First-principles data

Crystal; Space group; System; Method; Third-order force as a percentage of the second-order force for classical thermal displacements; Percent of heat-carrying phonon scattering due to four-phonon processes; Percentage contribution of tunneling to thermal conductivity
In₂S₂Te; I4₁md; evaluated at temperature T = 300 K; r²SCAN+rVV10; 20; 21; 5
BaIn₂O₄; P2₁/m; evaluated at temperature T = 300 K; r2SCAN; 16; 5; 5
O₆SrTeZr; P-31c; evaluated at temperature T = 600 K; r2SCAN; 19; 10; 14
Mg2Pb; Fm-3m; at 300 K; r2SCAN; 24; 13; 2
NaSi3BO8; P-1; at 600 K; r2SCAN; 18; 26; 42
Ba3CaMo2O9; C2; at 300 K; r²SCAN+U; 17; 10; 20
LaY7O12; I212121; at 600 K; r2SCAN; 20; 4; 20
PbFCl-type ClGdO; -; evaluated at temperature T = 300 K; r2SCAN; 13; 9; 3
Ag₃Ca₂O₆Ta; C2/m; evaluated at temperature T = 600 K; r2SCAN; 27; 29; 12
In2Te5; I4/m; at 600 K; r²SCAN+rVV10; 28; 19; 6
super-Cmcm InSb; -; evaluated at temperature T = 300 K; r²SCAN+rVV10; 30; 21; 10
AgO; P2₁/c; evaluated at temperature T = 300 K; r2SCAN; 18; 15; 2
MgO₆Ru₂; P321; evaluated at temperature T = 300 K; r2SCAN; 15; 2; 4
CaGa₄O₈Sr; Imm2; evaluated at temperature T = 300 K; r2SCAN; 17; 21; 33
Ca2ZnMoO6; P21/c; at 300 K; r2SCAN; 16; 10; 19
wakefieldite (O₄VY); -; evaluated at temperature T = 300 K; r2SCAN; 14; 8; 5